Computed values

- reaction Ru(CH2CHCHCH2)* + O* → Ru(CH2CHCHCH)* + OH* on the Ru(10-15) surface: optB88-vdW//rev-vdW-DF2 (remark: this method puts whole depositions too far uphill) reaction energy E_rxn, non-interacting separate adsorbates 0.16 eV
- bare Mo(110), reaction MoF6 → MoF5* + F* (dissociative adsorption), 1.12 nm² cell: rev-vdW-DF2//r²SCAN+rVV10 (remark: not checked against measurements; a structure isn't fully relaxed; other bonds change too) reaction energy relative to the separated reactants -4.87 eV